Calculated properties

Crystal & Space group & Theory & Result \\
\hline
PbMnO3 & Pm-3m & r²SCAN+U & nearest-neighbour bond length d(Mn–O) 1.93 Å; nearest-neighbour bond length d(Pb–O) 2.72 Å \\
BaGa4Se7 & Pc & r²SCAN+rVV10 & nearest-neighbour bond length d(Ga–Se) 2.36 Å; nearest-neighbour bond length d(Ba–Se) 3.41 Å \\
Hf$_6$MnSe$_2$ & P$\bar{6}$2m & r2SCAN & nearest-neighbour bond length d(Hf–Mn) 2.55 Å; nearest-neighbour bond length d(Hf–Se) 2.86 Å \\
Mg$_2$TcN$_3$ & P$\bar{1}$ & r2SCAN & nearest-neighbour bond length d(Tc–N) 1.89 Å; nearest-neighbour bond length d(Mg–N) 2.09 Å \\
ScHf$_2$Ti$_3$N$_6$ & C2/m & r2SCAN & nearest-neighbour bond length d(Ti–N) 2.13 Å; nearest-neighbour bond length d(Hf–N) 2.19 Å; nearest-neighbour bond length d(Sc–N) 2.22 Å \\
CsNa$_2$Bi & P$\bar{3}$m1 & r²SCAN+rVV10 & nearest-neighbour bond length d(Na–Bi) 3.19 Å; nearest-neighbour bond length d(Cs–Na) 3.73 Å \\
Y$_5$Mg$_4$Zr & P4/mmm & r2SCAN & nearest-neighbour bond length d(Y–Mg) 3.28 Å; nearest-neighbour bond length d(Y–Zr) 3.36 Å \\
ordered K$_{0.5}$Li$_{1.5}$PaSe$_3$ & C2/m & r²SCAN+rVV10 & nearest-neighbour bond length d(Li–Se) 2.63 Å; nearest-neighbour bond length d(Pa–Se) 2.72 Å; nearest-neighbour bond length d(K–Se) 3.20 Å \\
Cs$_4$In$_2$S$_5$ & P$\bar{1}$ & r²SCAN+rVV10 & nearest-neighbour bond length d(In–S) 2.39 Å; nearest-neighbour bond length d(Cs–S) 3.33 Å \\
Zr4AlC2Sb & P-6m2 & r2SCAN & nearest-neighbour bond length d(Zr–C) 2.31 Å; nearest-neighbour bond length d(Zr–Sb) 3.04 Å; nearest-neighbour bond length d(Zr–Al) 3.05 Å \\
MgCoF$_5$ & C2/c & r²SCAN+U & nearest-neighbour bond length d(Co–F) 1.83 Å; nearest-neighbour bond length d(Mg–F) 1.95 Å \\
Ti5AuZn6 & Immm & r2SCAN & nearest-neighbour bond length d(Ti–Zn) 2.71 Å; nearest-neighbour bond length d(Au–Zn) 2.73 Å; d$_{NN}$(Ti–Ti) 2.78 Å \\
Nb$_2$Mo$_4$Si$_5$ & Ibam & r2SCAN & nearest-neighbour bond length d(Mo–Si) 2.41 Å; d$_{NN}$(Si–Si) 2.41 Å; nearest-neighbour bond length d(Nb–Si) 2.66 Å \\
RhSb2 & Pnnm & r2SCAN & nearest-neighbour bond length d(Rh–Sb) 2.64 Å \\
LaCoSi$_2$ & Cmcm & r2SCAN & nearest-neighbour bond length d(Co–Si) 2.29 Å; nearest-neighbour bond length d(La–Si) 3.11 Å \\
KAgPdF$_6$ & P312 & r2SCAN & nearest-neighbour bond length d(Pd–F) 1.92 Å; nearest-neighbour bond length d(Ag–F) 2.41 Å; nearest-neighbour bond length d(K–F) 2.67 Å \\
Co$_3$RhAs$_4$ & Pm & r2SCAN & nearest-neighbour bond length d(Co–As) 2.28 Å; nearest-neighbour bond length d(Rh–As) 2.38 Å \\
Mg$_4$In$_4$Ga & I4/mmm & r2SCAN & nearest-neighbour bond length d(Mg–Ga) 3.08 Å; d$_{NN}$(In–In) 3.14 Å \\
BaAuSb$_2$ & Cmcm & r²SCAN+rVV10 & nearest-neighbour bond length d(Au–Sb) 2.75 Å; nearest-neighbour bond length d(Ba–Sb) 3.60 Å \\
Ti2CrRh9 & P4/mmm & r2SCAN & nearest-neighbour bond length d(Cr–Rh) 2.67 Å; d$_{NN}$(Rh–Rh) 2.67 Å; nearest-neighbour bond length d(Ti–Rh) 2.69 Å \\
Sr4CoRuO8 & Cmmm & r²SCAN+U & nearest-neighbour bond length d(Ru–O) 1.93 Å; nearest-neighbour bond length d(Co–O) 1.94 Å; nearest-neighbour bond length d(Sr–O) 2.45 Å \\
BaAgGe$_2$ & Cmcm & r2SCAN & d$_{NN}$(Ge–Ge) 2.51 Å; nearest-neighbour bond length d(Ag–Ge) 2.64 Å; nearest-neighbour bond length d(Ba–Ag) 3.35 Å \\
Ag$_3$SnTe$_2$ & C2/m & r²SCAN+rVV10 & nearest-neighbour bond length d(Ag–Te) 2.73 Å; nearest-neighbour bond length d(Ag–Sn) 2.74 Å \\
Co$_3$Pt & Pmmn & r2SCAN & d$_{NN}$(Co–Co) 2.47 Å; nearest-neighbour bond length d(Co–Pt) 2.57 Å \\